monoclinic GdScGe₂O₇ [C2, monoclinic]
functional: r2SCAN shifted to the HSE06 gap
energy at which direct absorption first reaches 1 per micrometre: 5.93 eV
calculated energy difference ΔE (absorption onset minus band gap): 0.15 eV
energy at which direct absorption first reaches 10 per micrometre: 6.59 eV
absorption coefficient at 589 nm from direct transitions: 0.00 per μm
η_max of an ideal 0.5 μm thick solar cell (direct transitions only): 0.0 %

triclinic C₁₂H₁₇AlK₄O₁₈ [P1̄, triclinic]
functional: r2SCAN+rVV10 shifted to the HSE06 gap
energy at which direct absorption first reaches 1 per micrometre: 6.35 eV
calculated energy difference ΔE (absorption onset minus band gap): 0.17 eV
energy at which direct absorption first reaches 10 per micrometre: 7.04 eV
absorption coefficient at 589 nm from direct transitions: 0.00 per μm
η_max of an ideal 0.5 μm thick solar cell (direct transitions only): 0.0 %

orthorhombic Ca₂TiO₄ [Fddd, orthorhombic]
functional: r2SCAN shifted to the HSE06 gap
energy at which direct absorption first reaches 1 per micrometre: 5.66 eV
calculated energy difference ΔE (absorption onset minus band gap): 0.40 eV
energy at which direct absorption first reaches 10 per micrometre: 6.48 eV
absorption coefficient at 589 nm from direct transitions: 0.00 per μm
η_max of an ideal 0.5 μm thick solar cell (direct transitions only): 0.0 %

clinoenstatite (MgSiO₃) [P2₁/c, monoclinic]
functional: r2SCAN shifted to the HSE06 gap
energy at which direct absorption first reaches 1 per micrometre: 7.09 eV
calculated energy difference ΔE (absorption onset minus band gap): 0.37 eV
energy at which direct absorption first reaches 10 per micrometre: 8.22 eV
absorption coefficient at 589 nm from direct transitions: 0.00 per μm
η_max of an ideal 0.5 μm thick solar cell (direct transitions only): 0.0 %

monoclinic Cd₂Ge₃O₈ [C2/m, monoclinic]
functional: r2SCAN shifted to the HSE06 gap
energy at which direct absorption first reaches 1 per micrometre: 4.33 eV
calculated energy difference ΔE (absorption onset minus band gap): 0.74 eV
energy at which direct absorption first reaches 10 per micrometre: 5.10 eV
absorption coefficient at 589 nm from direct transitions: 0.00 per μm
η_max of an ideal 0.5 μm thick solar cell (direct transitions only): 0.0 %

monoclinic Fe(BF₄)F [C2/c, monoclinic]
functional: r2SCAN+U shifted to the HSE06 gap
energy at which direct absorption first reaches 1 per micrometre: 6.44 eV
calculated energy difference ΔE (absorption onset minus band gap): 1.72 eV
energy at which direct absorption first reaches 10 per micrometre: 7.66 eV
absorption coefficient at 589 nm from direct transitions: 0.00 per μm
η_max of an ideal 0.5 μm thick solar cell (direct transitions only): 0.0 %

tetragonal Na₃PdH₅ [P4/mbm, tetragonal]
functional: r2SCAN shifted to the HSE06 gap
energy at which direct absorption first reaches 1 per micrometre: 3.51 eV
calculated energy difference ΔE (absorption onset minus band gap): 0.10 eV
energy at which direct absorption first reaches 10 per micrometre: 4.41 eV
absorption coefficient at 589 nm from direct transitions: 0.00 per μm
η_max of an ideal 0.5 μm thick solar cell (direct transitions only): 1.1 %

tetragonal Sr₂ScO₃Br [P4/nmm, tetragonal]
functional: r2SCAN+rVV10 shifted to the HSE06 gap
energy at which direct absorption first reaches 1 per micrometre: 5.94 eV
calculated energy difference ΔE (absorption onset minus band gap): 0.41 eV
energy at which direct absorption first reaches 10 per micrometre: 6.43 eV
absorption coefficient at 589 nm from direct transitions: 0.00 per μm
η_max of an ideal 0.5 μm thick solar cell (direct transitions only): 0.0 %